First-principles data

| compound | symmetry | case | method | isotropic HFCC for ¹³C [MHz] | axial component b of the carbon-13 hyperfine tensor (A∥ = a + 2b) [MHz] | spin density integrated over the atom's Voronoi cell [electrons] |
|---|---|---|---|---|---|---|
| 4H-silicon carbide | P6_3mc, No. 186 | complex of an As substitutional on Si and a vanadium substitutional on Si, 4H polytype, charge 0, spin 1, on the hexagonal site of Si and the quasi-cubic site of Si, about Cs symmetry, nucleus: C with 2 Si at 1.86 Å, 1 As at 1.89 Å and 1 V at 2.07 Å, 2.07 Å from the atom with the most spin | DD-PBE0 on HSE06 geometries | -14.3 | 0.82 | 0.011 |
| diamond (carbon) | - | Ag(C), charge -2, spin 1/2, about Cs symmetry, nucleus: C with 3 C at 1.48 to 1.49 Å and 1 Ag at 1.91 Å, with the most spin | PBEsol on HSE06 geometries | 37.2 | 36.5 | 0.291 |